DFT results

| formula | space group | system | method | remark | isotropic hyperfine coupling constant a_iso for ¹¹⁵In [MHz] | ¹¹⁵In dipolar hyperfine coupling T (A∥ = A_iso + 2T) [MHz] |
|---|---|---|---|---|---|---|
| IGZO | P2/m | oxygen–zinc divacancy, Ga and Zn ordered in rows, charge +1, spin 1/2, on the O site with 2 Ga and 2 Zn at a mean 1.99 Å, about C1 symmetry, nucleus: In with 6 O at 2.13 to 2.21 Å, 2.21 Å from the atom with the most spin | PBEsol on HSE06 geometries | the isotropic part lacks core polarization | -105 | -0.94 |